DFT results

bare (110) face of molybdenum, reaction [C4H9S]* + Ru(tmm)(CO)3 → [C4H9S]Ru(tmm)(CO)2* + CO (Ru(tmm)(CO)3 = tricarbonyl(trimethylenemethane)ruthenium) at a full inhibitor layer of butanethiol (bound by BuSH → C4H9S* + ½ H2; 5.9 per nm²), supercell area 1.54 nm², p_gas = 10 Pa; transition-state theory on optB88-vdW//r2SCAN+rVV10 (remark: not checked against measurements; from a constrained structure, not a true saddle; other bonds change too; with estimated vibrations); log10 of the rate constant of the reaction from the adsorbed state in s⁻¹ (250 °C) -25.8
amorphous Si3N4 with 4.3 NH2 and 4.3 NH per nm², reaction [C4H8O]* + Ru(chd)(CO)3 → [C4H8O]Ru(chd)(CO)2* + CO (Ru(chd)(CO)3 = tricarbonyl(1,3-cyclohexadiene)ruthenium) at a full inhibitor layer of butanal (bound by butanal → C4H8O*; 0.9 per nm²), 1.16 nm² cell, gas at 10 Pa; transition-state theory on ωB97M-V//r2SCAN+rVV10 (remark: not checked against measurements; a structure isn't fully relaxed; from a constrained structure, not a true saddle; its edge-sharing tetrahedra may be unusually reactive; one patch of a glass that a learned potential made; the slab has a lower form; with estimated vibrations); log10 of the rate constant of the reaction from the adsorbed state in s⁻¹ (250 °C) -27.4
hydroxylated m-ZrO₂(1̄11) slab carrying 4.5 bridging OH per nm², reaction O-H* + Ru(chd)(CO)3 → O-Ru(CO)3(chd·H)* (Ru(chd)(CO)3 = tricarbonyl(1,3-cyclohexadiene)ruthenium), supercell area 1.33 nm², p_gas = 10 Pa; transition-state theory on ωB97M-V//r2SCAN+rVV10 (remark: r2SCAN+rVV10 missed its lab check on sticking probabilities; a lower path may exist; with estimated vibrations); log10 of the rate constant of the reaction from the adsorbed state in s⁻¹ (250 °C) -9.6
amorphous SiO₂ with 4.1 OH per 100 Å² of surface, reaction O-H* + RuO4 → O-RuO3(OH)* at a full inhibitor layer of trimethoxy(phenyl)silane (bound by SiPh(OMe)3 + H* → SiC8H11O2* + CH4O; 2.1 per nm²), less one molecule per cell,, supercell area 1.45 nm², p_gas = 10 Pa; transition-state theory on HSE06-D3(BJ)//r2SCAN+rVV10 (remark: not checked against measurements; a lower path may exist; one patch of a glass that a learned potential made; the reference layer relaxed to a lower form; the slab has a lower form; with estimated vibrations); log10 of the rate constant of the reaction from the adsorbed state in s⁻¹ (250 °C) -4.2